[r²SCAN] ScCdInO4 (space group R3m, no. 160): energy of formation = -2.31 eV per atom
[HSE06@PBE] t-HfO2: theoretical band gap = 6.33 eV [experiment: HfO2 (monoclinic, P21/c): band gap 5.7 eV]
[DFT-LDA] Co2ZrSi2 (space group I4/mmm, no. 139), +1.5% [100]/[001] shear strain: density of states within about 0.2 eV of the Fermi level = 0.519 states/eV per atom
[GGA-PBE] KLaZrNbO6 (space group F-43m, no. 216), under 2.5 GPa: density of states within about 0.2 eV of the Fermi level = 0.261 states/eV per atom
[BLYP] Pb2Zn2S3Se (space group P3m1): volume = 29.7 Å³ per atom
[GW (G0W0 from PBE)] C (space group Fd-3m, no. 227), -3% (001) biaxial strain, out-of-plane dimension fixed: theoretical smallest direct gap = 7.369 eV [experiment: unstrained C (diamond, Fd-3m): smallest direct gap 7.4 eV (single crystal, 300 K, type IIa, optical)]
[HSE06@PBE] SnGeSi4N8 (space group Pm, no. 6), under uniaxial strain of +2.4% in the [100] direction: theoretical band gap = 3.95 eV
[GGA-PBE] LaYAl2O6 (space group R32, no. 155), under uniaxial strain of +0.5% in the [0001] direction: energy relative to the unstrained cell = 0.255 meV/atom, uniaxial stress, positive in tension = 1.609 GPa